Compound & Case & Functional & Remark & Result \\
\hline
OH/H-terminated Si(100)-(2×1) (one of each per dimer, all OH on the same side of the dimer row) & reaction O-H* + O-SiH2(NEt2)* → (O)2SiH2* + HNEt2 (later ligand exchange; following O-H* + SiH2(NEt2)2 → O-SiH2(NEt2)* + HNEt2; the grafted Si is bonded to one O of the surface), 1.18 nm² surface cell & r2SCAN+rVV10 & - & saddle-point distance R(H···N) of the bond formed in the reaction 1.05 angstrom; saddle-point distance R(Si···O) of the bond formed in the reaction 2.40 angstrom; saddle-point distance R(O···H) of the bond broken in the reaction 1.63 angstrom; saddle-point distance R(Si···N) of the bond broken in the reaction 1.88 angstrom \\
bare Ti(0001) & reaction NH3 → NH2* + H* (dissociative adsorption), 1.19 nm² cell & r2SCAN+rVV10 & r2SCAN+rVV10's magnetism here may be an artefact & transition-state interatomic distance of the H–N bond broken in the reaction 1.18 angstrom; lower limit of the transition-state imaginary frequency 616 cm^-1 \\
amorphous HfO$_2$ with an areal OH density of 6.7 groups/nm² & reaction O-Hf(C5H5)(NMe2)2* + H2O → O-Hf(C5H5)(NMe2)(OH)* + HNMe2 (co-reactant's ligand exchange; following O-H* + HfCp(NMe2)3 → O-Hf(C5H5)(NMe2)2* + HNMe2; the grafted Hf is bonded to one O and one OH of the surface), surface cell area 1.19 nm² & r2SCAN+rVV10 & one patch of a glass that a learned potential made & R(H-N) in the transition-state geometry, new bond 2.14 angstrom; R(Hf-O) in the transition-state geometry, new bond 2.95 angstrom; transition-state interatomic distance of the O–H bond broken in the reaction 0.97 angstrom; R(Hf-N) in the transition-state geometry, shorter of the two bonds broken 2.15 angstrom; TS bond length of the longer of the two Hf–N bonds that are cleaved 3.66 angstrom; lower limit of the transition-state imaginary frequency 87 cm^-1 \\
clean Re(0001) & reaction N2H4 → NHNH2* + H* (dissociative adsorption), surface cell area 1.05 nm² & r2SCAN+rVV10 & - & transition-state interatomic distance of the H–N bond broken in the reaction 1.45 angstrom; lower limit of the transition-state imaginary frequency 1326 cm^-1 \\
low-cristobalite SiO$_2$(101) carrying 4.9 single (Q³) SiOH groups per 100 Å² & reaction O-H* + SnMe(NMe2)3 → O-SnMe(NMe2)2* + HNMe2 (first ligand exchange), 1.63 nm² surface cell & r2SCAN+rVV10 & - & saddle-point distance R(H···N) of the bond formed in the reaction 1.47 angstrom; saddle-point distance R(Sn···O) of the bond formed in the reaction 2.59 angstrom; saddle-point distance R(O···H) of the bond broken in the reaction 1.08 angstrom; saddle-point distance R(Sn···N) of the bond broken in the reaction 2.14 angstrom \\